{"formula": "cinnabar-type mercuric selenide", "case": "-1.5% biaxial strain in the (11-20) plane", "xc": "LDA", "strain energy per atom [meV per atom]": 2.709, "mean in-plane stress σ_∥ (positive = tensile) [GPa]": -1.217}
{"formula": "chalcopyrite silver indium diselenide", "sg": "I-42d, #122", "case": "-4.5% uniaxial strain along [110]", "xc": "r2SCAN+D4", "strain energy per atom [meV per atom]": 6.920, "σ_uniaxial (tensile > 0) [GPa]": -1.727}
{"formula": "MgCd3O4", "sg": "P-43m", "case": "-0.75% uniaxial strain along [110]", "xc": "MACE-MPA-0+D3(BJ) (machine-learned potential)", "strain energy per atom [meV per atom]": 0.165, "σ_uniaxial (tensile > 0) [GPa]": -0.468}
{"formula": "ZrSHCl", "sg": "R3m", "case": "+2.4% uniaxial strain along [1-100], other dimensions held", "xc": "LDA", "strain energy per atom [meV per atom]": 5.463, "σ_uniaxial (tensile > 0) [GPa]": 4.490}
{"formula": "beta-bismuth tetratitanate", "case": "+1% biaxial strain in the (001) plane", "xc": "r²SCAN", "strain energy per atom [meV per atom]": 2.120, "mean in-plane stress σ_∥ (positive = tensile) [GPa]": 2.762}
{"formula": "Ga3AlPAs3", "sg": "R3m, #160", "case": "+2.4% biaxial strain in the (11-20) plane, other dimensions held", "xc": "r²SCAN", "strain energy per atom [meV per atom]": 14.34, "mean in-plane stress σ_∥ (positive = tensile) [GPa]": 4.100}
{"formula": "ordered Ga0.5Al0.5N", "sg": "Cm, #8", "case": "+1.5% uniaxial strain along [100]", "xc": "r²SCAN", "strain energy per atom [meV per atom]": 2.328, "σ_uniaxial (tensile > 0) [GPa]": 4.568}
{"formula": "M-yttrium tantalate", "sg": "C2/c, #15", "case": "+3% uniaxial strain along [100]", "xc": "PBEsol", "strain energy per atom [meV per atom]": 5.931, "σ_uniaxial (tensile > 0) [GPa]": 4.852}
{"formula": "K2NaLiSSe", "sg": "Pmm2, #25", "case": "+0.5% biaxial strain in the (100) plane", "xc": "vdW-DF-C09", "strain energy per atom [meV per atom]": 0.217, "mean in-plane stress σ_∥ (positive = tensile) [GPa]": 0.277}
{"formula": "CdZnSnSe4", "sg": "I-4, #82", "case": "-1% biaxial strain in the (001) plane", "xc": "r²SCAN", "strain energy per atom [meV per atom]": 0.813, "mean in-plane stress σ_∥ (positive = tensile) [GPa]": -0.481}
{"formula": "beta-lead(IV) oxide", "case": "+1% biaxial strain in the (110) plane", "xc": "B3LYP", "strain energy per atom [meV per atom]": 2.704, "mean in-plane stress σ_∥ (positive = tensile) [GPa]": 2.964}
{"formula": "alpha-tellurium dioxide", "case": "+2.4% uniaxial strain along [100], other dimensions held", "xc": "PBEsol", "strain energy per atom [meV per atom]": 1.456, "σ_uniaxial (tensile > 0) [GPa]": 1.315}